According to a collision-limit estimate on CCSD(T)//PBE0-D3(BJ), the gas-phase reaction NbCl4(SH) → NbCl4 + SH (remark: not checked against measurements) has a log10 of an upper bound on the high-pressure rate constant in s⁻¹ (200 °C) of -5.4, a log10 of an upper bound on the high-pressure rate constant in s⁻¹ (300 °C) of -1.4 and a log10 of an upper bound on the high-pressure rate constant in s⁻¹ (400 °C) of 1.4. According to DFT (r2SCAN), an In atom (neighbours O at 2.07, 2.16, 2.26, 2.29 and 2.60 Å; nearest metal Zn at 2.97 Å; 1.76 Å from the defect) with the most spin in its sphere at an O vacancy (charge +1; the missing O was bonded to 2 In and 2 Zn; nearest metals In at 1.8 Å, Zn at 1.8 Å, Zn at 2.4 Å, In at 2.4 Å and Zn at 3.7 Å) in a-InGaZnO (In:Ga:Zn = 2:1:3) (remark: a learned potential made the glass; it may ionize in a larger cell; this form is never the stable one in HSE06) has a net s spin on the atom (in its PAW sphere) of 0.105 electrons, a net p spin on the atom (in its PAW sphere) of 0.075 electrons and a net d spin on the atom (in its PAW sphere) of 0.006 electrons. At the rev-vdW-DF2 level, an adlayer of dmap on Al/Ni-terminated NiAl(110) (1.64 nm² cell, dmap: 1-dimethylamino-2-propoxide) shows a work function (2.4 per nm²) of 2.76 eV, a mean Bader charge per adsorbate (2.4 per nm²) of -0.93 e, a work function (3.0 per nm²) of 2.96 eV, a mean Bader charge per adsorbate (3.0 per nm²) of -0.92 e, a work function (4.3 per nm²) of 3.27 eV and a mean Bader charge per adsorbate (4.3 per nm²) of -0.87 e. At the DFT (LDA) level, ZrO<sub>2</sub> in the tetragonal P42/nmc phase (clamped to the polar phase's (011) plane at +1% biaxial strain, in its own lowest orientation) (remark: the same calculation in r2SCAN+rVV10 missed its lab check; functionals disagree widely) shows a mean static permittivity (at fixed strain) of 57.7, a static permittivity normal to the film (at fixed strain, with its fourfold axis in the film's plane) of 52.9, a lowest principal static permittivity (at fixed strain) of 19.0, a middle principal static permittivity (at fixed strain) of 52.9 and a highest principal static permittivity (at fixed strain) of 101.3. At the DD-RSH-CAM level, a Zr dopant on an In site in zincblende InP (remark: a further charge may be stable; this method missed its lab check) shows a highest stable charge of 1 e and a lowest stable charge of 0.00 e. According to ωB97X-D3(BJ), gaseous NbO(NH2)2⁻ (singlet, anion of: diamidooxoniobium) has a zero-point energy of 1.398 eV, a lowest harmonic wavenumber of 113 cm-1 and a highest harmonic wavenumber of 3672 cm-1. According to HSE06 (relaxed in HSE06), amorphous indium gallium oxide (1:1 In:Ga) with one O replaced by N (at an O site originally bonded to Ga at 1.90 Å, Ga at 1.92 Å, In at 2.24 Å, Fermi level at the conduction band minimum, against ½N2 and ½O2) (remark: a learned potential made the glass; not checked against measurements, and a related check on crystals missed; one site in one model; may include the glass's own relaxation; includes a lasting rearrangement of the glass) has a formation energy (charge +1) of 4.88 eV. At the DFT (r2SCAN) level, a Se dopant on a N site in β-Si<sub>3</sub>N<sub>4</sub> (on the N site with 3 Si neighbours at a mean 1.73 Å, net spin 1 μB at charge 0 and 0 μB at charge -1) (remark: one charge is never the lowest (negative U); this method missed its lab check) shows a transition level above valence band (0/-1) of 3.01 eV and a transition level below conduction band (0/-1) of 1.97 eV. According to optB88-vdW//rev-vdW-DF2, SiIOC(CH3)(CHC(CH3)(O)) adsorbed on Ru/Si-terminated CsCl-type RuSi(110) (remark: the same calculation in rev-vdW-DF2 missed its lab check) has a formation energy (against CH4(g), H2O(g), SiH4(g), HI(g) and H2(g)) of 2.34 eV. At the transition-state theory on ωB97M-V//r2SCAN+rVV10 with a CCSD(T) cluster correction level, the reaction O-SiMe(OMe)2* + H2O → O-SiMe(OH)(OMe)* + MeOH (co-reactant's ligand exchange; following O-H* + SiMe(OMe)3 → O-SiMe(OMe)2* + MeOH; the grafted Si is bonded to one O of the surface) on amorphous SiO<sub>2</sub> with 4.1×10¹⁴ OH/cm² (1.45 nm² cell) (remark: r2SCAN+rVV10 missed its lab check on barriers; one patch of a glass that a learned potential made) shows a log10 of the rate constant of crossing the barrier in s⁻¹ (from the adsorbed state, 300 °C) of 1.3 and a log10 of the rate constant of crossing the barrier in s⁻¹ (from the adsorbed state, 400 °C) of 2.7. At the hybrid DFT (HSE06) level, a defect pair of an As dopant on a Si site and a C vacancy in 4H-SiC [P6<sub>3</sub>mc] (in its lowest form at each charge) (remark: not checked against measurements) shows a change in formation energy at a hydrostatic volume change of -1.5% (charge +1, Fermi level at the valence band top) of 19 meV, a change in formation energy at a hydrostatic volume change of +1.5% (charge +1, Fermi level at the valence band top) of -30 meV, a change in formation energy at -2% biaxial strain in the (001) plane (charge +1, Fermi level at the valence band top) of -331 meV, a change in formation energy at +2% biaxial strain in the (001) plane (charge +1, Fermi level at the valence band top) of 324 meV, a change in formation energy at -1% strain under uniaxial stress along [100] in the most favourable orientation (charge +1, Fermi level at the valence band top) of -7 meV and a change in formation energy at +1% strain under uniaxial stress along [100] in the most favourable orientation (charge +1, Fermi level at the valence band top) of 89 meV. At the DFT (r2SCAN) level, the Si_Ti defect in an MIM stack of orthorhombic Hf<sub>0.5</sub>Zr<sub>0.5</sub>O<sub>2</sub> between TiN(111) electrodes with an excess of 5.6 O/nm² (in the electrode's outer plane at interface 1, at a site bonded to 3 N + 3 O, 6.3×10¹³ per cm²) (remark: one site in one model; the oxide holds a little charge at the Fermi level; only its sign was checked against measurements) shows a shift of the electron barrier (positive if the effective work function rises) of -0.04 eV.